Computed values

crystal  space group  functional  result
YGe₂ (yttrium germanide)  Cmmm, no. 65  r2SCAN  mean Bader charge on yttrium atoms 1.64 e; mean Bader charge on germanium atoms -0.82 e
C26H36N4O8Zn  P-1  r²SCAN+rVV10  elastic tensor component C11 17.9 GPa; elastic tensor component C12 9.0 GPa; elastic tensor component C13 14.3 GPa; elastic tensor component C22 20.6 GPa; elastic tensor component C23 9.6 GPa; elastic tensor component C33 57.2 GPa
CeRu₂Ge₂ (cerium ruthenium germanide)  I4/mmm, no. 139  r2SCAN  avg. Bader vol. (Ce) 20.2 Å³; avg. Bader vol. (Ru) 18.7 Å³; avg. Bader vol. (Ge) 16.8 Å³
Na2FeTeO6  R3  r²SCAN+U  avg. Bader vol. (Na) 8.2 Å³; avg. Bader vol. (Fe) 7.2 Å³; avg. Bader vol. (Te) 8.7 Å³; avg. Bader vol. (O) 15.0 Å³